Computed values

Within r2SCAN, AlO(OH) (aluminium oxyhydroxide) (space group Pnma) is found to have a net magnetic moment μ of 0.00 Bohr magnetons per atom.